a free-standing (010) film of 7 cation layers cut from β (C2/m) Ga2O3 (indexed on a 12.2 × 3.0 × 5.8 Å cell, bare) was studied in r2SCAN+rVV10 (remark: this method missed its lab check), where its cation layer 1–2 spacing change vs. bulk (layer 1 at surface, avg. of both sides) equals 14.0 %, its cation layer 2–3 spacing change vs. bulk (layer 1 at surface, avg. of both sides) equals -2.4 % and its cation layer 3–4 spacing change vs. bulk (layer 1 at surface, avg. of both sides) equals 1.0 %.
Within r2SCAN+rVV10, a free-standing (100) film of 7 cation layers cut from antipolar orthorhombic (Pbca) HfO2 (indexed on a 10.0 × 5.2 × 5.0 Å cell, bare) (remark: this method missed its lab check) is found to have an interlayer relaxation between cation layers 1 and 2 relative to the bulk (numbered from the surface with the higher vacuum level) of -1.9 %, an interlayer relaxation between cation layers 2 and 3 relative to the bulk (numbered from the surface with the higher vacuum level) of 12.6 %, an interlayer relaxation between cation layers 3 and 4 relative to the bulk (numbered from the surface with the higher vacuum level) of -0.4 %, an interlayer relaxation between cation layers 4 and 5 relative to the bulk (numbered from the surface with the higher vacuum level) of 0.1 %, an interlayer relaxation between cation layers 5 and 6 relative to the bulk (numbered from the surface with the higher vacuum level) of 0.2 % and an interlayer relaxation between cation layers 6 and 7 relative to the bulk (numbered from the surface with the higher vacuum level) of -2.2 %.
a freestanding (112)-oriented tetragonal Hf$_{0.5}$Zr$_{0.5}$O$_{2}$ (P42/nmc) thin film with a thickness of 8 cation layers (Miller indices referred to a 3.6 × 3.6 × 5.2 Å cell, alternating Hf and Zr planes, 1 O each replaced by 2 F per surface per 37 Å² cell) was studied in r2SCAN+rVV10 (remark: not checked against measurements; it may have no barrier to the lower form; only metastable), where its interlayer relaxation between cation layers 1 and 2 relative to the bulk (numbered from the surface with the higher vacuum level) equals -9.9 %, its interlayer relaxation between cation layers 2 and 3 relative to the bulk (numbered from the surface with the higher vacuum level) equals 6.9 %, its interlayer relaxation between cation layers 3 and 4 relative to the bulk (numbered from the surface with the higher vacuum level) equals -1.4 %, its interlayer relaxation between cation layers 4 and 5 relative to the bulk (numbered from the surface with the higher vacuum level) equals 2.1 %, its interlayer relaxation between cation layers 5 and 6 relative to the bulk (numbered from the surface with the higher vacuum level) equals -1.8 % and its interlayer relaxation between cation layers 6 and 7 relative to the bulk (numbered from the surface with the higher vacuum level) equals 5.5 %.